We ran r2SCAN+rVV10 on GeS3 (C2/m, #12) and found that its V/N is 25.8 Å³ per atom.

We ran r2SCAN on YSi5 (P2/m, #10) and found that its V/N is 20.5 Å³ per atom.